DFT results

Q: What does HSEsol give for LiCaBr3Cl2 [P21]?
A: The formation enthalpy is -1.55 eV atom⁻¹.

Task: estimate the hybrid DFT (HSE06) result for NaLiZn4In2Te8 [Pm].
Answer: formation enthalpy -0.66 eV atom⁻¹

Q: What does HSE06, on the structure from r2SCAN+U, of the electrons alone, at long wavelengths give for TiV2O6 [Amm2]?
A: The birefringence Δn is 0.102 and the refractive index (RI) is 2.605.

Task: estimate the DFT (r2SCAN) result for the (01-12) surface of GaSiPN4 [R-3].
Answer: E_surf 2.41 J m-2

Task: estimate the DFT (r2SCAN) result for YGaSi [No. 187].
Answer: magnetic moment per atom 0.00 μB per atom

Task: estimate the DFT (r2SCAN) result for YIrH6(10-12) [No. 154].
Answer: E_surf 0.43 J m-2

Q: What does DFT (r2SCAN) give for PdAu3H [P3m1]?
A: The formation enthalpy is -0.01 eV atom⁻¹.

Task: estimate the hybrid DFT (HSE06) result for MgGa2Se2S2 [No. 5].
Answer: calculated minimum direct band gap 3.31 eV and bandgap calculated with spin–orbit coupling (SOC) 3.24 eV

Q: What does DFT (r2SCAN) give for Th3O2S3 [No. 139]?
A: The bandwidth of hyperbolic dispersion is 0.66 eV, the C* value in CIELAB colour space is 7, the L* is 47, the a* (redness/greenness) is -7, the b* is 2 and the smallest principal plasma frequency ħω_p is 0.48 eV.

Task: estimate the DFT (r2SCAN) result for Mg2TaN3 [Cmc21].
Answer: high-frequency dielectric constant ε_∞ 4.89, min ω_opt(Γ) 136 cm^-1, highest zone-centre phonon wavenumber with the longitudinal-optical (LO) correction 873 cm^-1 and mean polar phonon frequency 446 cm^-1

Q: What does hybrid DFT (HSE06) give for Zn2In3VO9 [No. 63]?
A: The cell volume per atom is 11.8 A^3/atom.

Q: What does r2SCAN with independent particles and HSE06's gap, at long wavelengths give for α-silicon nitride [No. 159] (gap: HSE06, wavelength: 589, thickness: 500)?
A: The long-wavelength refractive index (IPA) is 1.96 and the long-wavelength birefringence in the independent-particle approximation is 0.011.
When Si3N4 (P31c) is measured, the refractive index is 2.1 (α, single crystal).

Task: estimate the r2SCAN+rVV10 result for K2Sr6Cd7Ge39 [No. 146].
Answer: formation enthalpy -0.17 eV atom⁻¹

Q: What does r2SCAN+rVV10 give for GeTe3 [P4/mmm]?
A: The unscreened plasma frequency along a is 7.96 eV, the intraband plasma frequency for b-axis polarisation is 7.96 eV, the ω_p,c is 8.13 eV and the largest plasma energy ħω_p along any direction is 8.13 eV.

Q: What does DFT (r2SCAN) give for AgCuZnAlSe4 [No. 82]?
A: The incompressibility is 65 GPa.

Task: estimate the DFT (r2SCAN) result for TaMo(001) [No. 74].
Answer: WF 4.70 eV

Q: What does r2SCANh give for NdTiTaO6 [No. 33] (remark: 4f moments left out)?
A: The magnetic moment per atom is 0.00 μB per atom.

Task: estimate the r2SCAN+rVV10 result for Ge4S5 [I4/m].
Answer: density 4.29 g/cc, energy relative to the most stable decomposition products 145 meV per atom, atomisation energy per atom 3.70 eV atom⁻¹ and DOS at the Fermi level 0.30 per eV per atom

Q: What does r2SCAN+rVV10 give for YRhTe [F-43m]?
A: The density is 7.81 g/cc, the energy relative to the most stable decomposition products is -50 meV per atom and the atomisation energy per atom is 5.47 eV atom⁻¹.

Task: estimate the r2SCAN+U result for MnTiSiO5(11-1) [No. 15] (remark: perhaps lowered by a distortion).
Answer: E_surf 1.13 J m-2

Q: What does DFT (r2SCAN) give for Cs6ZnTl6Ge6 [No. 205]?
A: The formation enthalpy is -0.15 eV atom⁻¹.

Task: estimate the r2SCAN+rVV10 result for LiCa2SbO [No. 123].
Answer: density 3.81 g/cc, energy relative to the most stable decomposition products 54 meV per atom and atomisation energy per atom 4.26 eV atom⁻¹

Q: What does r2SCAN+U, from the elastic constants give for Ni5O8 [R-3m]?
A: The compressional wave speed in the polycrystal is 6.63 km s⁻¹, the v_t (polycrystal) is 3.78 km s⁻¹ and the Debye characteristic temperature from elastic data is 559 K.

Q: What does hybrid DFT (HSE06) give for zincblende zinc selenide [No. 216]?
A: The calculated band gap E_g is 2.48 eV.
Experimentally, it has a band gap of 2.6 eV (300 K).